Simulation summary

Bi2Se2S (R-3m) was studied in r2SCAN+rVV10 and r2SCAN, where its Frohlich constant for electrons equals 0.501, its electron polaron binding energy Ep equals 12 meV, its m*_pol (electron) equals 0.18 mₑ, its Fröhlich coupling constant α for holes equals 0.657, its polaron binding energy Ep (holes) equals 15 meV and its polaron effective mass mp* (holes) equals 0.33 mₑ. Holes in NaAlSi (P4/nmm) was studied in r2SCAN + SOC (remark: The undoped crystal's own electrons and holes change the coefficient by 10 μV/K or more up to 10²¹ per cm³ at 300 K, up to 10²¹ at 600 K and up to 10²¹ at 900 K, and the second set's often at heavier doping and lower temperature too. Those values hang on the overlap, and on giving electrons and holes the same relaxation time. r2SCAN can close a real gap. HSE06 gives these bands no gap), where its thermopower at 300 K for a doping level of 1e+18 cm⁻³ equals 42 μV K⁻¹, its thermopower at 300 K for a doping level of 1e+19 cm⁻³ equals 42 μV K⁻¹, its thermopower at 300 K for a doping level of 1e+20 cm⁻³ equals 44 μV K⁻¹ and its thermopower at 300 K for a doping level of 1e+21 cm⁻³ equals 28 μV K⁻¹. Within r2SCAN+U+rVV10, Cs2KCoCl6 (Immm) is found to have a cv at 298 K of 0.414 J/g·K. Within r2SCAN+U, GdV(PO4)2 (C2) is found to have a cv at 298 K of 0.492 J/g·K. Zr3PtCu2Al3 (P-62m) was studied in r2SCAN, where its a-axis resistivity at 300 K equals 75 μΩ cm and its electrical resistivity along the c axis at 300 K equals 28 μΩ cm. Ti2Rh6B (Fm-3m) was studied in r2SCAN, where its mean force-constant self-term for Ti equals 101 N/m, its mean force-constant self-term for Rh equals 222 N/m and its mean force-constant self-term for B equals 267 N/m. Within r2SCAN + SOC, AuSiAs (C2) (remark: The undoped crystal's own electrons and holes change the coefficient by 10 μV/K or more up to 10¹⁸ per cm³ at 600 K and up to 10¹⁹ at 900 K, and the second set's often at heavier doping and lower temperature too. Those values hang on the gap, and on giving electrons and holes the same relaxation time. r2SCAN usually makes a gap too narrow. HSE06 gives these bands a gap of 0.78 eV) is found to have a thermoelectric power of the undoped crystal at 300 K with density-of-states scattering of 409 μV K⁻¹, a thermoelectric power of the undoped crystal at 600 K with density-of-states scattering of 213 μV K⁻¹ and a thermoelectric power of the undoped crystal at 900 K with density-of-states scattering of 113 μV K⁻¹. Within r2SCAN, Ir2NbAl (P4/mmm) is found to have a TCR at 300 K of 0.36 % per K, an electrical resistivity at 77 K of 1.5 μΩ cm, a ρ_wire (8 nm, 300 K, best of three axes) of 15 μΩ cm, a current-weighted MFP at 300 K of 16 nm, a transport relaxation time τtr (Drude model, 300 K) of 12 fs and an electronic part of the thermal conductivity at 300 K derived from the electrical resistivity via the W–F law of 84 W m-1 K-1. Within r2SCAN, BaZnCr2O8 (R-3) is found to have a Ba c-axis RMS displacement at 298 K of 0.116 Å, an rms displacement of Ba perpendicular to c at 298 K of 0.101 Å, a Zn c-axis RMS displacement at 298 K of 0.103 Å, an rms displacement of Zn perpendicular to c at 298 K of 0.091 Å, a Cr c-axis RMS displacement at 298 K of 0.088 Å and an rms displacement of Cr perpendicular to c at 298 K of 0.080 Å. Ag2HgGeTeS3 (Cm) was studied in r2SCAN + SOC (remark: The undoped crystal's own electrons and holes change the coefficient by 10 μV/K or more up to 10¹⁸ per cm³ at 300 K, up to 10¹⁹ at 600 K and up to 10²⁰ at 900 K, and the second set's often at heavier doping and lower temperature too. Those values, of which some even have their sign reversed, hang on the gap, and on giving electrons and holes the same relaxation time. r2SCAN usually makes a gap too narrow. HSE06 gives these bands a gap of 0.80 eV), where its 300 K thermoelectric power (TEP) without doping equals -287 μV K⁻¹, its 600 K thermoelectric power (TEP) without doping equals -136 μV K⁻¹ and its 900 K thermoelectric power (TEP) without doping equals -100 μV K⁻¹. LiTbCu2P2 (P-3m1) was studied in r2SCAN, where its a-axis resistivity at 300 K equals 37 μΩ cm and its electrical resistivity along the c axis at 300 K equals 37 μΩ cm. Within r2SCAN+rVV10, orthorhombic SiP (Cmc21) (calculated at 300 K) is found to have a size of cubic forces relative to harmonic forces in per cent for classical thermal motion of 14, a Γ_4ph as a percentage of Γ_total for heat-carrying phonons of 5 and a wave-like tunneling share of κL in percent of 0.00.